When rock salt yttrium monotelluride (Fm-3m) (DFT-r2SCAN optimised crystal structure) is calculated with HSE06 + Boltzmann transport with a constant relaxation time (remark: the same calculation in r2SCAN missed its lab check on Hall coefficients for a constant mean free path; without dispersion, so weakly bound layers or chains may lie too far apart; the lattice has imaginary phonons at 295 K in one or more functionals), the ordinary low-field Hall coefficient RH at 295 K (negative for electrons) is -2.81 ×10⁻¹⁰ m³/C.

We ran r2SCAN + Boltzmann transport with a constant relaxation time on CaGa2 (P63/mmc) (DFT-r2SCAN optimised crystal structure) (remark: this method missed its lab check on Hall coefficients for a constant mean free path; the mean Hall coefficient's sign depends on the scattering that is assumed) and found that its low-field ordinary Hall constant at 295 K for a field applied along the a direction (positive if hole-like) is 56.2 ×10⁻¹⁰ m³/C, its ordinary Hall coefficient R0 in the low-field limit (T = 295 K, H ∥ c, negative for electrons) is 27.1 ×10⁻¹⁰ m³/C and its direction-averaged initial slope dρ_H/dB of the ordinary Hall resistivity at 295 K (negative if electron-like) is 46.5 ×10⁻¹⁰ m³/C.

When Y3Cu4Ge4 (Immm) (r2SCAN-relaxed structure, a < b < c) is calculated with LAK + Boltzmann transport with a constant mean free path (remark: the same calculation in r2SCAN missed its lab check; so anisotropic that a polycrystal's value can lie far from the mean), the low-field ordinary Hall constant at 295 K for a field applied along the a direction (positive if hole-like) is 5.22 ×10⁻¹⁰ m³/C, the ordinary Hall coefficient R0 at 295 K in a weak field parallel to b (negative for electron-like carriers) is 7.58 ×10⁻¹⁰ m³/C, the ordinary Hall coefficient R0 in the low-field limit (T = 295 K, H ∥ c, negative for electrons) is 12.2 ×10⁻¹⁰ m³/C and the direction-averaged initial slope dρ_H/dB of the ordinary Hall resistivity at 295 K (negative if electron-like) is 8.33 ×10⁻¹⁰ m³/C.

We ran PBEsol + Boltzmann transport with a constant relaxation time on Ca3AuN (Pm-3m) (DFT-r2SCAN optimised crystal structure) (remark: the same calculation in r2SCAN missed its lab check on Hall coefficients for a constant mean free path; the mean Hall coefficient's sign depends on the scattering that is assumed) and found that its ordinary low-field Hall coefficient RH at 295 K (negative for electrons) is 1.88 ×10⁻¹⁰ m³/C.

When silver indium selenide (R-3m) (DFT-r2SCAN optimised crystal structure) is calculated with PBEsol + Boltzmann transport with a constant mean free path (remark: the same calculation in r2SCAN missed its lab check; it has a gap, or nearly one, in some functional, so may be no metal; the lattice has imaginary phonons at 295 K in one or more functionals; the mean Hall coefficient's sign depends on the scattering that is assumed), the low-field ordinary Hall constant at 295 K for a field applied along the a direction (positive if hole-like) is 10.7 ×10⁻¹⁰ m³/C, the ordinary Hall coefficient R0 in the low-field limit (T = 295 K, H ∥ c, negative for electrons) is 11.4 ×10⁻¹⁰ m³/C and the direction-averaged initial slope dρ_H/dB of the ordinary Hall resistivity at 295 K (negative if electron-like) is 10.9 ×10⁻¹⁰ m³/C.

When ScNiGa2 (Cmcm) (r2SCAN structure, axes a < c < b) is calculated with r2SCAN with spin–orbit coupling + Boltzmann transport with a constant mean free path (remark: the same calculation in r2SCAN missed its lab check), the low-field ordinary Hall constant at 295 K for a field applied along the a direction (positive if hole-like) is 1.28 ×10⁻¹⁰ m³/C, the ordinary Hall coefficient R0 at 295 K in a weak field parallel to b (negative for electron-like carriers) is 6.07 ×10⁻¹⁰ m³/C, the ordinary Hall coefficient R0 in the low-field limit (T = 295 K, H ∥ c, negative for electrons) is 2.66 ×10⁻¹⁰ m³/C and the direction-averaged initial slope dρ_H/dB of the ordinary Hall resistivity at 295 K (negative if electron-like) is 3.33 ×10⁻¹⁰ m³/C.

When Zr5CSb3 (P63/mcm) (r2SCAN structure) is calculated with r2SCAN with spin–orbit coupling + Boltzmann transport with a constant mean free path (remark: the same calculation in r2SCAN missed its lab check), the low-field ordinary Hall constant at 295 K for a field applied along the a direction (positive if hole-like) is -4.94 ×10⁻¹⁰ m³/C, the ordinary Hall coefficient R0 in the low-field limit (T = 295 K, H ∥ c, negative for electrons) is -15.2 ×10⁻¹⁰ m³/C and the direction-averaged initial slope dρ_H/dB of the ordinary Hall resistivity at 295 K (negative if electron-like) is -8.37 ×10⁻¹⁰ m³/C.

We ran LAK + Boltzmann transport with a constant relaxation time on rock-salt YSb (Fm-3m) (r2SCAN structure) (remark: the same calculation in r2SCAN missed its lab check on Hall coefficients for a constant mean free path; without dispersion, so weakly bound layers or chains may lie too far apart; the mean Hall coefficient's sign depends on the scattering that is assumed) and found that its ordinary low-field Hall coefficient RH at 295 K (negative for electrons) is 6.33 ×10⁻¹⁰ m³/C.

We ran RPBE + Boltzmann transport with electron-phonon scattering on AlB2-type vanadium diboride (P6/mmm) (remark: the same calculation in r2SCAN missed its lab check on Hall coefficients for a constant mean free path) and found that its low-field ordinary Hall constant at 295 K for a field applied along the a direction (positive if hole-like) is -0.201 ×10⁻¹⁰ m³/C, its ordinary Hall coefficient R0 in the low-field limit (T = 295 K, H ∥ c, negative for electrons) is -0.507 ×10⁻¹⁰ m³/C, its direction-averaged initial slope dρ_H/dB of the ordinary Hall resistivity at 295 K (negative if electron-like) is -0.303 ×10⁻¹⁰ m³/C and its Hall mobility μH limited by electron-phonon scattering (T = 295 K, from orientationally averaged quantities) is 3.5 cm²/(V s).

When LiRhIn2 (Fm-3m) (r2SCAN structure) is calculated with LAK + Boltzmann transport with a constant mean free path (remark: the same calculation in r2SCAN missed its lab check), the ordinary low-field Hall coefficient RH at 295 K (negative for electrons) is 0.800 ×10⁻¹⁰ m³/C.

We ran HSE06 + Boltzmann transport with a constant relaxation time on Lu3Ru (Pnma) (r2SCAN-relaxed structure, c < a < b) (remark: the same calculation in r2SCAN missed its lab check on Hall coefficients for a constant mean free path) and found that its low-field ordinary Hall constant at 295 K for a field applied along the a direction (positive if hole-like) is -4.26 ×10⁻¹⁰ m³/C, its ordinary Hall coefficient R0 at 295 K in a weak field parallel to b (negative for electron-like carriers) is -20.2 ×10⁻¹⁰ m³/C, its ordinary Hall coefficient R0 in the low-field limit (T = 295 K, H ∥ c, negative for electrons) is -4.86 ×10⁻¹⁰ m³/C and its direction-averaged initial slope dρ_H/dB of the ordinary Hall resistivity at 295 K (negative if electron-like) is -9.77 ×10⁻¹⁰ m³/C.

When L12 LaPd3 (Pm-3m) (DFT-r2SCAN optimised crystal structure) is calculated with r2SCAN with spin–orbit coupling + Boltzmann transport with a constant relaxation time (remark: the same calculation in r2SCAN missed its lab check on Hall coefficients for a constant mean free path), the ordinary low-field Hall coefficient RH at 295 K (negative for electrons) is 0.764 ×10⁻¹⁰ m³/C.

When PtCd (P4/mmm) is calculated with RPBE + Boltzmann transport with electron-phonon scattering (remark: the same calculation in r2SCAN missed its lab check on Hall coefficients for a constant mean free path; the functionals disagree on the Hall coefficient's sign), the low-field ordinary Hall constant at 295 K for a field applied along the a direction (positive if hole-like) is -0.801 ×10⁻¹⁰ m³/C, the ordinary Hall coefficient R0 in the low-field limit (T = 295 K, H ∥ c, negative for electrons) is 1.33 ×10⁻¹⁰ m³/C and the direction-averaged initial slope dρ_H/dB of the ordinary Hall resistivity at 295 K (negative if electron-like) is -0.090 ×10⁻¹⁰ m³/C.

We ran r2SCAN + Boltzmann transport with a constant relaxation time on SrAuSi3 (I4mm) (DFT-r2SCAN optimised crystal structure) (remark: this method missed its lab check on Hall coefficients for a constant mean free path; so anisotropic that a polycrystal's value can lie far from the mean) and found that its low-field ordinary Hall constant at 295 K for a field applied along the a direction (positive if hole-like) is 5.74 ×10⁻¹⁰ m³/C, its ordinary Hall coefficient R0 in the low-field limit (T = 295 K, H ∥ c, negative for electrons) is 5.99 ×10⁻¹⁰ m³/C and its direction-averaged initial slope dρ_H/dB of the ordinary Hall resistivity at 295 K (negative if electron-like) is 5.83 ×10⁻¹⁰ m³/C.

When CaPtAs (I41md) (r2SCAN structure) is calculated with LAK + Boltzmann transport with a constant mean free path (remark: the same calculation in r2SCAN missed its lab check; a component's sign depends on the scattering that is assumed; so anisotropic that a polycrystal's value can lie far from the mean), the low-field ordinary Hall constant at 295 K for a field applied along the a direction (positive if hole-like) is 4.70 ×10⁻¹⁰ m³/C, the ordinary Hall coefficient R0 in the low-field limit (T = 295 K, H ∥ c, negative for electrons) is 1.51 ×10⁻¹⁰ m³/C and the direction-averaged initial slope dρ_H/dB of the ordinary Hall resistivity at 295 K (negative if electron-like) is 3.64 ×10⁻¹⁰ m³/C.

We ran PBEsol + Boltzmann transport with a constant relaxation time on I (Immm) (r2SCAN structure, axes a < b < c) (remark: the same calculation in r2SCAN missed its lab check on Hall coefficients for a constant mean free path; without dispersion, so weakly bound layers or chains may lie too far apart; the lattice has imaginary phonons at 295 K in one or more functionals; a component's sign depends on the scattering that is assumed; so anisotropic that a polycrystal's value can lie far from the mean; numerically unsure, as it hardly conducts in one direction) and found that its low-field ordinary Hall constant at 295 K for a field applied along the a direction (positive if hole-like) is 4.54 ×10⁻¹⁰ m³/C, its ordinary Hall coefficient R0 at 295 K in a weak field parallel to b (negative for electron-like carriers) is -0.452 ×10⁻¹⁰ m³/C, its ordinary Hall coefficient R0 in the low-field limit (T = 295 K, H ∥ c, negative for electrons) is 0.729 ×10⁻¹⁰ m³/C and its direction-averaged initial slope dρ_H/dB of the ordinary Hall resistivity at 295 K (negative if electron-like) is 1.61 ×10⁻¹⁰ m³/C.